DFT results

r²SCAN+rVV10 predicts that Cd1 In8 Mg3 S16 (space group P2/m, #10) has a ΔE_f of -0.98 eV/atom.